With r2SCAN+rVV10, we obtain for Rb₄MgBr₆ (#167) an in-plane (ab) hole effective mass of 16 m_0 and a hole effective mass along the c axis of 34 m_0. With r2SCAN+rVV10, we obtain for LiHgAsCl6 (C2) an effective hole mass mh parallel to [101] of 1.6 m_0, an effective hole mass mh parallel to [10−1] of 3.3 m_0 and a hole effective mass along b of 3.5 m_0. With r2SCAN+rVV10, we obtain for SrPbI₄ (#10) a hole eff. mass (15° from [101]) of 0.54 m_0, a hole eff. mass (23° from [10−1]) of 2.8 m_0 and a hole effective mass along b of 4.2 m_0. Calculations on Tutton salt Cs₂Mg(SeO₄)₂·6H₂O with DFT-r2SCAN yield a hole effective mass along b of 21 m_0 and a valence-band hole effective mass at an angle of 13° to the reciprocal axis a* of 27 m_0. Calculations on Ba3Sr5Ti8O24 (P4/mmm) with DFT-r2SCAN yield an in-plane (ab) hole effective mass of 1.9 m_0 and a hole effective mass along the c axis of 2.0 m_0. With r2SCAN+rVV10, we obtain for C₁₃H₂₂O₃ (#4) an effective hole mass mh parallel to [10−1] of 7.2 m_0 and a hole effective mass along b of 17 m_0. Calculations on SrGa2S4 (I422) with DFT-r2SCAN yield an in-plane (ab) hole effective mass of 0.87 m_0 and a hole effective mass along the c axis of 1.3 m_0. With DFT-r2SCAN, we obtain for SrPdO₃ (#63) a hole effective mass along the c axis of 1.1 m_0 and a hole effective mass along a of 3.2 m_0. Calculations on Hg₃PuTe₂F₆ (#12) with r2SCAN+rVV10 yield a mh at 5° to [001] of 0.37 m_0, a hole effective mass along b of 2.1 m_0 and a valence-band hole effective mass at an angle of 5° to the reciprocal axis a* of 5.8 m_0. With DFT-r2SCAN, we obtain for RbAgInF6 (C2) a hole effective mass mh* at 3° from [100] of 5.9 m_0. With r2SCAN+rVV10, we obtain for Ba2PoI2 (P-3m1) an in-plane (ab) hole effective mass of 1.5 m_0 and a hole effective mass along the c axis of 4.7 m_0. Calculations on SmDyEr₂N₄ (#10) with DFT-r2SCAN yield a hole effective mass along b of 0.46 m_0, a hole eff. mass (3° from [101]) of 0.48 m_0 and a hole eff. mass (3° from [10−1]) of 0.52 m_0.